DFT results

Task: estimate the r2SCAN result for the (100) surface of Ba2In (Pnma) (15.7 Å film).
Answer: E<sub>surf</sub> 0.5 J m-2

Q: What does PET-OMat-S+D3(BJ) (machine-learned potential) give for In replacing Cd (In<sub>Cd</sub>) (next to 4 Se) in Zn<sub>2</sub>Cd<sub>3</sub>Se<sub>2</sub>Te<sub>3</sub> (Cm, #8) (1 out of 9)?
A: The energy of substitution is 0.6 eV.